Computed values

We ran DFT (r2SCAN) on cubic Ca4Mg3PbGe4 [P-43m, no. 215] and found that its cell volume per atom is 26.8 Å³ per atom. When an ultrathin sheet of orthorhombic VOCl [Pmmn, no. 59] (1L nanosheet) is calculated with rev-vdW-DF2, the work function is 5.37 eV. When tetragonal Hf2RuNi [P4/mmm, no. 123] is calculated with DFT (PBE), the cell volume per atom is 16.6 Å³ per atom. When the trigonal LiGaS2 (10-10) surface [P-3m1, no. 164] (film thickness 12.2 Å) is calculated with PW91, the ionisation energy is 6.31 eV. When a neutral interstitial O atom (O_i) in orthorhombic GeSi11 [Pmm2, no. 25] (24-atom host supercell, Si-rich regime) is calculated with MACE-MPA-0 (machine-learned potential), the E_f is -2.62 eV. We ran DFT (PBEsol) on Cu at the Cd position (Cu_Cd) in zinc-blende CdTe (1 out of 16) and found that its cell parameter a is 6.445 Å, its doped-site bond distance d_avg, averaged over the 4 nearest neighbours is 2.562 Å and its lattice volume change on a per-atom basis is -2.356 %. When monoclinic AlGa5As6 [Cm, no. 8] is calculated with DFT (PBE), the cell parameter a is 7.057 Å, the length of lattice vector b is 12.22 Å and the unit-cell edge length c is 7.057 Å. We ran SCAN on L12 AuCu3 and found that its electronic DOS in a window of about ±0.4 eV centered on the Fermi energy is 0.291 states/eV per atom.